{"compound": "PbSi5C6", "space_group": "#156", "method": "PET-MAD-S 1.6 (machine-learned potential)", "formation enthalpy [eV per atom]": 0.12}
{"compound": "Sc2AlN3", "space_group": "C2/c", "method": "DFT-LDA", "remark": "doubtful: it includes the strain energy of another functional's geometry", "formation enthalpy [eV per atom]": -2.01}
{"compound": "Ni4AgCuSb2", "space_group": "#6", "method": "AM05", "remark": "doubtful: it includes the strain energy of another functional's geometry", "formation enthalpy [eV per atom]": -0.06}
{"compound": "PbGeO4", "space_group": "#65", "method": "DFT (PBE)", "formation enthalpy [eV per atom]": -1.13}
{"compound": "ordered PbHf0.5Ti0.5O3", "space_group": "#123", "method": "DFT (PBE)", "remark": "doubtful: it includes the strain energy of another functional's geometry", "formation enthalpy [eV per atom]": -2.42}
{"compound": "GeSiCSn", "space_group": "#156", "method": "DFT-LDA", "remark": "doubtful: it includes the strain energy of another functional's geometry", "formation enthalpy [eV per atom]": 0.43}
{"compound": "Ta3Co2NiSi3", "space_group": "#156", "method": "PET-OMat-S (machine-learned potential)", "formation enthalpy [eV per atom]": -0.32}
{"compound": "Ta8C5", "space_group": "R-3m", "method": "AM05", "remark": "doubtful: it includes the strain energy of another functional's geometry", "formation enthalpy [eV per atom]": -0.64}